Calculated properties

Within HSEsol, Sb2AsS2 (C2/m) is found to have a theoretical widest gap near the Fermi level of 0.596 eV and a theoretical gap between filled and empty levels of 0.596 eV. Within r2SCAN+D3(BJ), calcium nitride chloride (11-20) (P6$_{3}$/mmc, no. 194) (slab thickness = 7.2 Å) (remark: doubtful: the result may owe much to the strain of another method's geometry) is found to have an ionization potential of 3.29 eV. SrCuInSeS2 (Cmc21) was studied in PET-OMat-S (machine-learned potential), where its volume equals 22.1 Å³ per atom. Th$_{2}$NAsO (P3m1, no. 156) was studied in MN15, where its theoretical widest gap near the Fermi level equals 2.563 eV and its theoretical gap between filled and empty levels equals 2.563 eV. Within r2SCAN-L, Sc$_{3}$Pd$_{2}$Zn (1 1 0) (P4/mmm, no. 123) (slab thickness = 9.3 Å) is found to have a work function of 3.56 eV. A Cd-for-Ag substitution (next to 8 Ag and 4 Au) in AuAg$_{2}$ (Fddd, no. 70) (on 1 of 16 sublattice sites) was studied in HSE06, where its substitution energy equals -0.39 eV. A neutral vacant I site in Tl$_{3}$SeI (P6$_{3}$/mmc, no. 194) (30 atoms per supercell) was studied in HSE06, where its theoretical widest gap near the Fermi level equals 1.484 eV and its theoretical gap between filled and empty levels equals 0.000 eV. Rh3CoNi12 (P4/mmm) was studied in PET-OMat-S (machine-learned potential), where its shear modulus (Hill average) equals 90.67 GPa, its Young's modulus (Hill average) equals 235.7 GPa, its elastic constant C11 equals 265.6 GPa, its elastic constant C12 equals 158.8 GPa, its elastic constant C13 equals 161.6 GPa and its elastic constant C33 equals 268.2 GPa. RhPtCu$_{2}$ (11-20) (R3m, no. 160) (slab thickness = 4.0 Å) was studied in PBEsol, where its density of states within about 0.2 eV of the Fermi level equals 1.413 states/eV per atom. A (100) film of MgAg2Cu (about 10 Å thick ({110} on the underlying tetragonal axes)) was studied in HSE12s+SOC, where its density of states within about 0.2 eV of the Fermi level equals 0.302 states/eV per atom. A Te-for-Ru substitution in B20 ruthenium monosilicide (on 1 of 16 sublattice sites) was studied in PBEsol (remark: doubtful), where its substitution energy equals 4.96 eV. Ba2AgAu4Sb3 (C222) was studied in r2SCAN, where its lattice constant a equals 6.833 Å, its lattice constant b equals 6.871 Å and its lattice constant c equals 11.09 Å.